{"compound": "tetragonal (P4mm) PbTiO3(001) sandwiched between short-circuited Pt(001) electrodes", "system": "17 cation planes thick, ending in TiO2, fcc Pt strained to fit the film, abrupt single-domain model, with Zr in place of all the outermost cations at its top interface, polarized toward the top interface, at the interface that the polarization points toward", "method": "r2SCAN+rVV10", "remark": "not checked against measurements", "number of contacts from film Zr to electrode Pt, normalized by interface area [per nm²]": 26.6, "shortest Zr(film)–Pt(electrode) distance [Å]": 3.07, "mean contact distance between the film's zirconium and the electrode's platinum atoms [Å]": 3.07}